Computed values

Within r2SCAN meta-GGA, a (110)-oriented surface of cubic manganese iron germanide (MnFe$_2$Ge) [F$\bar{4}$3m, No. 216] (6.0 Å film) is found to have a mean density of states in a window of roughly ±0.2 eV centred on E$_F$ of 0.564 states/eV per atom, a spin polarization ratio near the Fermi energy of -41.68 % and a highest spin magnetic moment among all atomic sites of 3.945 μB.
Within r2SCAN+rVV10, orthorhombic Lu-Sc-Ni-Ga compound LuScNi$_2$Ga$_4$ [Amm2, No. 38] is found to have a formation energy per atom of -0.71 eV atom⁻¹.
Within HISS, substitutional gallium on the magnesium site ($\mathrm{Ga_{Mg}}$) in orthorhombic magnesium vanadium oxide (MgVO$_3$) [Cmcm, No. 63] (1 in 6) is found to have a calculated E$_{gap}$ (HOMO-LUMO) of 2.841 eV, a net μ$_{spin}$ per cell of 7 μB and a highest spin magnetic moment among all atomic sites of 1.535 μB.
Within r2SCAN meta-GGA, the (010) surface of TiW2NbO8 [Imm2] (6.9 Å film) is found to have a surface energy σ of 1.14 J/m².
A neutral vacancy on the chromium sublattice ($\mathrm{V_{Cr}}$) in tetragonal Nb-Cr compound Nb$_2$Cr [I4/mmm, No. 139] (27-atom cell, Cr-rich) was studied in SOGGA (remark: doubtful: it includes the strain energy of another functional's geometry), where its formation enthalpy equals 2.14 eV.
a tetragonal AsHfP(100) slab [P4/nmm, No. 129] (10.7 Å film) was studied in TASK (remark: doubtful), where its mean density of states in a window of roughly ±0.2 eV centred on E$_F$ equals 0.347 states/eV per atom.
Within r2SCAN meta-GGA, a (11$\bar{2}$0)-oriented surface of hexagonal strontium copper phosphide (SrCuP) [P$\bar{6}$m2, No. 187] (18.2 Å film) is found to have a surface energy σ of 0.98 J/m².
Within DFT (PBEsol), monoclinic Mn-Pd-Pt-Ni compound Mn$_4$PdPtNi$_6$ [C2/m, No. 12] (remark: doubtful: it relaxed to a cell whose proportions differ from the given one's by over 8%) is found to have a formation energy per atom of -0.08 eV atom⁻¹.
tetragonal Po$_3$Ra [P4/mbm, No. 127] was studied in DFT (PBEsol), where its average volume per atom equals 37.7 Å³/atom.
Within DFT (PBEsol), perovskite sodium iron trifluoride is found to have a formation energy per atom of -2.19 eV atom⁻¹.
Within HSE06 hybrid DFT, the (100) surface of RhAl8 [I4/mmm] (4.2 Å film) is found to have a calculated band-gap energy of 0.00 eV.
A sheet of monoclinic BiSbTe$_3$ [P2$_1$/m, No. 11] (2 layers) was studied in r2SCAN+D4, where its electron affinity equals 4.31 eV.
a tetragonal Ag-Cu compound Ag$_4$Cu$_3$(101) slab [I4/mmm, No. 139] (8.4 Å film) was studied in PET-MAD-S 1.6 (machine-learned potential), where its surface energy σ equals 1.31 J/m².
A neutral vacancy on the molybdenum sublattice ($\mathrm{V_{Mo}}$) (next to 3 N) in monoclinic CMo$_6$N$_3$Ti$_2$ [C2, No. 5] (36-atom cell) was studied in DFT (PBEsol), where its mean density of states in a window of roughly ±0.4 eV centred on E$_F$ equals 0.529 states/eV per atom.
Within r2SCAN meta-GGA, the (001) surface of V4AlSe8 [F-43m] (15.1 Å film) is found to have an IP of 5.45 eV.
A neutral selenium-on-tellurium antisite ($\mathrm{Se_{Te}}$) in rhombohedral In$_2$SeTe [R$\bar{3}$m, No. 166] (28-atom cell, from the pure elements) was studied in HSE06 hybrid DFT (remark: doubtful: it includes the strain energy of another functional's geometry), where its formation enthalpy equals -0.21 eV.
A neutral hydrogen interstitial defect ($\mathrm{H_{i}}$) in rhombohedral indium aluminum phosphide (In$_3$AlP$_4$) [R$\bar{3}$m, No. 166] (32-atom cell) was studied in MVS, where its mean density of states in a window of roughly ±0.4 eV centred on E$_F$ equals 0.225 states/eV per atom.
a tetragonal Ir-Rh compound IrRh$_3$(100) slab [I4/mmm, No. 139] (9.5 Å film) was studied in r2SCAN meta-GGA, where its electron work function equals 5.24 eV.
Pd substituting for Ni (next to 4 Fe, 2 Ni and 6 Pt) in Fe3Co2Pt3Ni4 [Pmm2] (1 in 16) was studied in DFT (PBEsol), where its mean density of states in a window of roughly ±0.4 eV centred on E$_F$ equals 0.827 states/eV per atom, its spin polarization ratio near the Fermi energy equals -45.33 %, its net μ$_{spin}$ per cell equals 62.54 μB and its highest spin magnetic moment among all atomic sites equals 3.034 μB.
monoclinic RuO$_2$ (ruthenia) [C2/m, No. 12] was studied in HSE03, where its mean density of states in a window of roughly ±0.2 eV centred on E$_F$ equals 0.358 states/eV per atom.
B2 YZn was studied in r2SCAN meta-GGA, where its mean density of states in a window of roughly ±0.4 eV centred on E$_F$ equals 0.784 states/eV per atom.
tetragonal Hf-Pd compound Hf$_4$Pd [I4/mmm, No. 139] was studied in MACE-MPA-0 (machine-learned potential) (remark: without LO-TO splitting), where its ω$_{max}$(Γ) equals 143 cm^-1.
Within HSE06 hybrid DFT, tetragonal PoSe [P4/mmm, No. 123] (remark: doubtful: the cell and its end members may not have kept one structure) is found to have a ΔE$_{mix}$ vs. Pm$\bar{3}$m Po and Pm$\bar{3}$m Se of -70.93 meV per atom.
Within DFT (PBEsol), substitutional titanium on the germanium site ($\mathrm{Ti_{Ge}}$) in hexagonal Bi$_2$Ge$_3$O$_9$ [P6$_3$/m, No. 176] (1 in 6) is found to have a calculated largest energy gap near the Fermi level of 3.039 eV and a calculated E$_{gap}$ (HOMO-LUMO) of 3.039 eV.
Within HSE06 hybrid DFT, substitutional silicon on the gallium site ($\mathrm{Si_{Ga}}$) (site 3 of 4) in monoclinic AlAsGa$_2$Sb$_2$ [Pm, No. 6] (1 in 8) (remark: doubtful: it includes the strain energy of another functional's geometry) is found to have a substitution energy E$_{sub}$ of 1.68 eV.
A (110)-oriented surface of cubic copper gallium germanide (CuGaGe) [F$\bar{4}$3m, No. 216] (10.2 Å film) was studied in PBEsol+D3, where its electron work function equals 4.56 eV.
Within DFT (PBEsol), monoclinic As$_3$B$_2$In$_3$P$_2$ [Cm, No. 8] (remark: doubtful: it relaxed to a cell whose proportions differ from the given one's by over 8%) is found to have a mean density of states in a window of roughly ±0.4 eV centred on E$_F$ of 0.098 states/eV per atom.
Within SOGGA, orthorhombic nickel titanium silicide (Ni$_4$TiSi$_3$) [Cmm2, No. 35] (remark: doubtful: it includes the strain energy of another functional's geometry) is found to have a formation energy per atom of -0.56 eV atom⁻¹.
A neutral vacancy on the iodine sublattice ($\mathrm{V_{I}}$) (next to 3 K, 2 Na and 1 Tl) in monoclinic potassium sodium thallium iodide (K$_2$NaTlI$_4$) [P2/m, No. 10] (32-atom cell, from the pure elements) was studied in r2SCAN meta-GGA, where its formation enthalpy equals 3.69 eV.
Within HSE06 hybrid DFT, a (11$\bar{2}$0)-oriented surface of rhombohedral vanadium boride (VB$_3$) [R$\bar{3}$m, No. 166] (4.4 Å film) is found to have a mean density of states in a window of roughly ±0.2 eV centred on E$_F$ of 0.210 states/eV per atom.
Within BLYP+D3(BJ), monoclinic Ga$_4$SSe$_3$ [Cm, No. 8] (remark: doubtful: it includes the strain energy of another functional's geometry) is found to have a mixing enthalpy with respect to P$\bar{6}$m2 GaSe and P$\bar{6}$m2 GaS of 5.671 meV per atom.
Within DFT (PBEsol), a (11-20) film of platinum nickel oxide (PtNiO$_2$) (about 7 Å thick (on the ordered crystal's own axes)) (remark: not the ground state; doubtful) is found to have a spin polarization ratio near the Fermi energy of 23.69 %.